First-principles data

At the DFT-PBEsol level, the [1-12]-oriented step edge on the (110) face of copper [Fm-3m, no. 225] (unreconstructed monatomic step, vicinal (13 11 -1) surface, terrace width 12.4 Å, Cu atom with coordination number 10 (cutoff 3.03 Å)) shows an outward displacement from the bulk position normal to the vicinal surface of 0.02 Å, an average bond length change relative to bulk of -0.6 % and a mean energy of the filled d states (E_F set to zero) of -2.71 eV.

According to ωB97X-D3(BJ), the ligand-exchange pathway from RuCl2(CO)3 + Si2H6 to RuHCl(CO)3 + SiH3SiH2Cl in the gas phase has an interatomic distance R(Ru-H) of the newly created bond in the first product of 1.54 Å, a Mayer bond order of the first product's new ruthenium–hydrogen bond of 0.92, a first product's Hirshfeld charge on ruthenium of 0.27 e, a length of the newly formed Si–Cl bond in the second product of 2.06 Å, a Mayer bond order between the newly bonded Si and Cl atoms in the second product of 1.11 and a Hirshfeld charge of the reaction-site Si atom in the second product of 0.25 e.

At the r2SCAN+rVV10 level, Al cluster with 3 atoms on W(110) (lowest-energy non-flat-lying structure) shows a minimum Al–Al distance within the cluster of 2.54 Å, a nearest-neighbor distance to a surface W atom of 2.57 Å, a net Hirshfeld spin moment of the cluster of 0.0 μ_B and an adhesion energy relative to the free cluster frozen in its supported geometry (positive = bound) of 7.54 eV.

According to B2GP-PLYP-D3(BJ)//ωB97X-D3(BJ), the reaction CH2Br(g) + e⁻ → CH2⁺(g) + Br(g) + 2e⁻ (remark: not checked against measurements) has a thermodynamic threshold (T = 0 K) of 13.58 eV.

At the scalar-relativistic r2SCAN level, a free pair of neutral calcium and gold atoms (spin-polarized (unrestricted), lowest state found) shows a net number of unpaired spins at a separation of 1.3 Å of 1, a net number of unpaired spins at a separation of 1.4 Å of 1, a net number of unpaired spins at a separation of 1.5 Å of 1, a net number of unpaired spins at a separation of 1.6 Å of 1, a net number of unpaired spins at a separation of 1.8 Å of 1 and a net number of unpaired spins at a separation of 2 Å of 1.

According to r2SCAN+rVV10, the band of the symmetric Mo-O stretch of O bonded to Mo (one mode per cell) at the reacting site after the step Ge-H* + MoO2Cl2 → Ge-MoO2Cl* + HCl on Ge(100)-(2×1)-H phase with all dimers doubly occupied as H–Ge–Ge–H (cell area 1.3 nm²) (remark: the product may have lower forms) has an average length of the bonds undergoing the stretching vibration of 1.685 Å and a bond-parallel Cartesian force constant k_∥ between the two bonded atoms of 49.3 eV/Å².

At the PBEsol on r2SCAN geometries level, Al hopping between interstitial positions in Ta5N6 [P6_3/mcm, no. 193] (remark: not checked against measurements; a lower path may be missing) shows a migration energy in the (001) plane of 3.75 eV, an upper bound on the migration barrier for three-dimensional diffusion of 9.91 eV and a dissolution energy of Al at the rate-limiting saddle point (reference: bulk aluminum) of 4.36 eV.

At the HSE06 ΔSCF on r2SCAN geometries level, an O atom (neighbours In at 2.12 Å (which has 5 O), In at 2.16 Å (6 O), In at 2.18 Å (5 O), In at 2.24 Å (5 O)) in amorphous indium zinc oxide with an atomic In:Zn ratio of 2:1 (sample 2, generated by quenching, no defect introduced) (remark: not checked against measurements; a learned potential made the glass) shows a ΔBE(O 1s) relative to the O mean in the defect-free film of 0.26 eV.

At the DFT-r2SCAN level, nickel monosilicide [Pnma, no. 62] (MnP-type, b < a < c, equibiaxial tensile strain in the (100) plane, relaxed along the plane normal) shows an in-plane normal stress in the [010] direction at the highest stress (tensile positive, compressive negative) of 12.7 GPa, an in-plane normal stress component orthogonal to [010] at the stress maximum (positive if tensile) of 13.0 GPa, a d_min(Ni–Ni) at peak stress (neighbor pairs of the unstrained lattice) of 2.47 Å, a largest separation of initially neighboring nickel atoms at the highest stress reached of 3.03 Å, a d_min(Si–Si) at peak stress (neighbor pairs of the unstrained lattice) of 2.75 Å and a largest separation of initially neighboring silicon atoms at the highest stress reached of 2.75 Å.

At the ωB97M(2)//PBE0-D3(BJ) level, the gas-phase reaction W(NtBu)2H(NMe2) → W(NtBu)2 + HNMe2 (remark: not checked against measurements; the saddle lies below the separated products) shows a ΔH^‡(298 K), single step of 215.2 kJ/mol.

According to CCSD(T)//ωB97X-D3(BJ), the homogeneous gas reaction MoO2F2 + HCHO → Mo(HCOO)(OH)F2 (addition route) (remark: not checked against measurements) has a Δ_rH(298 K) of 12.2 kJ/mol.

According to ωB97X-D3(BJ), the transition state of the gas-phase abstraction Mo(N(CH3)2)4 + H → Mo(CH3NCH2)(N(CH3)2)3 + H2 (doublet pathway) has an abs(ν_imag) of 897 cm-1, a r(Mo–H) for the extra bond linking the two reactants of 1.75 Å, a Mo–H Mayer BO (additional inter-reactant bond) of 0.55, a Σq_Hirshfeld (atoms of reactant 1) of 0.03 e and a total spin population on the atoms of the first reactant of 1.00.

At the PBE0-D3(BJ)//ωB97X-D3(BJ) level, gaseous NFCl2 (name: dichlorofluoroamine) (remark: not checked against measurements; not a one-electron transition, so may not be a spectrum's first strong band) shows a vertical detachment energy of the anion (weakly bound fragments) of 3.66 eV.

According to ωB97M-V//ωB97X-D3(BJ), the gas-phase dissociation SiHMe2Cl⁻ → SiMe2Cl⁻ + H (remark: not checked against measurements; the ion is at best metastable) has a ΔE_diss(0 K) of 1.62 eV.

According to DFT-r2SCAN, a N3≡Ga• dangling bond near the SiO2/Al0.25Ga0.75N polar-face interfaces (0.6 Å into the Al0.25Ga0.75N from interface 1, the metal face, (0001), of Al0.25Ga0.75N against SiO2, total charge 0, reaction: Ga• + HCl → Ga-Cl + H) (remark: one path at one site in one model; the released atom ends up bonded, not free; an end point may not be fully relaxed; may include a change elsewhere in the stack; more than one step, with one saddle converged; not checked against measurements) has an activation energy of the reverse reaction of 0.90 eV.

At the B3LYP-D4/C-PCM with no outer waters level, aqueous-phase [Sn(HO2)(OH)4(H2O)]− (octahedral, singlet, ligand bound by 1 O, protonated at O; ligand, in any protonation state: peroxide) shows a Sn–O(ligand) distance of 2.122 Å, a d_min(Sn–OH) of 2.038 Å, a longest Sn–OH bond of 2.079 Å and a tin–water bond length of 2.365 Å.

At the r2SCAN+rVV10 level, a C atom (in C7H10Ru; bonded to H, 2 C and Ru; one of 4 alike) of the adsorbed product of the step Si-H* + Ru(EtCp)(dmpd) → Si-Ru(EtCp)* + Hdmpd (dmpd = 2,4-dimethylpentadienyl) on 2×1-reconstructed Si(100) slab with both atoms of every dimer singly H-terminated (coverage = 0.85/nm2) (remark: the product may have lower forms) shows a C–H bond length of 1.08 Å, a shortest C–C bond length of 1.42 Å, a longest C-C bond distance of 1.44 Å, a C–Ru bond length of 2.14 Å and a vertical position with respect to the top non-H surface atom prior to adsorption of 3.2 Å.

According to scalar-relativistic PBE0, a free pair of neutral silicon and iridium atoms (lowest state found, head-on (180° c.m. scattering), c.m. energies) (remark: not checked against measurements) has a r_min(E = 1000 eV) of 0.570 Å and a r_min(E = 3000 eV) of 0.3997 Å.

At the ωB97M-V//ωB97X-D3(BJ) level, the gas-phase dissociative electron attachment e⁻ + Ti(NH2)(NMe2)2 → Ti(NH2)(NMe2)⁻ + NMe2 (remark: not checked against measurements) shows a thermodynamic threshold (T = 0 K) of 3.14 eV.

At the r2SCAN+rVV10 level, Ba-doped SrTiO3 perovskite (6 Ba replacing Sr per 8 f.u.) (single SQS, relaxed to zero stress) (remark: not checked against measurements) shows a total energy minus the combined energy of 0.25 SrTiO3 and 0.75 BaTiO3, each in the perovskite structure of 14.5 meV per formula unit.

At the DFT-HSE06 level, Sr on Si's site in zinc-blende GeSi [F-43m] (remark: a charge may not be stable; not converged with the cell's size) shows a trap level E_t − E_v (−/2−) of 0.81 eV and a trap depth E_c − E_t (−/2−) of 0.28 eV.

At the PBEsol on HSE06 geometries level, the Co interstitial in alpha-gallium nitride (charge +2, spin 3/2, about C3v symmetry, nucleus: Ga with 4 N at 1.90 to 2.02 Å and 1 Co at 2.58 Å, 2.58 Å from the atom with the most spin, mean of 3 alike) shows a net spin within the atom's Voronoi cell of -0.001 electrons.

According to ωB97M-V//ωB97X-D3(BJ), the gas-phase ion-pair formation e⁻ + n-C6H14 → CH3CHCH2CH2CH2CH3⁺ + H⁻ + e⁻ (parent molecule: hexane) (remark: not checked against measurements) has a thermodynamic threshold (T = 0 K) of 10.29 eV.

According to scalar-relativistic r2SCAN, a free pair of neutral aluminum and iodine atoms (lowest-energy electronic solution found, classical scattering integral over the repulsive part of the pair potential, Al impact on I at rest, energy as E_lab) (remark: not checked against measurements) has a nuclear stopping cross-section S_n(E) at E = 121 eV of 147 eV Å², a nuclear stopping cross-section S_n(E) at E = 364 eV of 255 eV Å², a nuclear stopping cross-section S_n(E) at E = 1213 eV of 431 eV Å² and a nuclear stopping cross-section S_n(E) at E = 3638 eV of 607 eV Å².

According to r2SCAN-D4//ωB97X-D3(BJ), the gas-phase dissociative electron attachment e⁻ + GeMe3(NEtMe) → GeMe3⁻ + NEtMe (remark: not checked against measurements) has a thermodynamic threshold (T = 0 K) of 1.76 eV.

According to RPBE on r2SCAN+rVV10 geometries, one Sn adatom on free-standing graphene with an alternating N,O rim-substituted divacancy (4 substituted sites) (remark: not checked against measurements) has a penetration barrier through the sheet from the landing site of 2.12 eV.

At the rev-vdW-DF2 level, *RuO(C2H5)F3 → *RuO(C2H4)F3 + *H over Ru(0001) (remark: this method puts whole depositions too far uphill) shows a reaction energy with each species adsorbed separately of -0.19 eV.

According to ωB97X-D3(BJ), gaseous SiCl2(NHtBu)⁻ (singlet, anion of: (tert-butylamido)dichlorosilicon) has a zero-point vibrational energy of 3.855 eV.

At the PBEsol on rescaled r2SCAN geometries level, the O-O pair (O off-centre on a vacant Ni site) in NiAl [Pm-3m] (CsCl type structure, 108-site supercell, 2.52 Å apart, on lattice sites 4.05 Å apart, sharing 2 host neighbours, each O beside 4 Al and 1 Ni) (remark: not checked against measurements; may include binding to the vacancy beside O; the interaction reaches far, so further shells and periodic images may matter) shows an E_b (positive if bound) of 0.415 eV.

At the a collision-limit estimate on ωB97M-V//PBE0-D3(BJ) level, the gas-phase reaction SiMe3(NEt2) → SiMe2(NEt2) + Me (remark: not checked against measurements) shows a log10 of the upper limit to the high-pressure-limit rate constant (s⁻¹) at 200 °C of -24.1, a log10 of the upper limit to the high-pressure-limit rate constant (s⁻¹) at 300 °C of -16.7 and a log10 of the upper limit to the high-pressure-limit rate constant (s⁻¹) at 400 °C of -11.5.

According to r2SCAN+rVV10, a pristine Al–O bond near the a-Al2O3/bixbyite In2O3(001) interface (0.4 Å into the amorphous Al2O3 from interface 1, total charge 0, reaction: Al-O + H2 → Al-H + H-O) (remark: one path at one site in one model; the bonds that change differ from those named; not checked against measurements) has an energy of the reaction-path starting point relative to the neutral site and H2 at infinite separation of 0.93 eV, a transition-state energy relative to the isolated neutral site and gas-phase H2 of 2.15 eV and an E_FS − E(site⁰) − E(H2, gas) of 2.02 eV.

According to r2SCAN ΔSCF on r2SCAN+rVV10 geometries, a surface Zr atom (bonded to 6 O, and to N of the adsorbate; 1.0 Å below the adsorbate-free surface's top heavy atom) beside intact adsorbed SiMe2(NMe2)2 on bare monoclinic ZrO2(-111) (coverage 0.75 per nm²) (remark: its lab check passed, but had no case like this; its calibration, in a metal, may not carry over; less sure for a transition metal in a compound) has a Zr 3d5/2 BE (vs. E_vac of the adsorbate-free surface, one-point calibration to experiment) of 186.89 eV.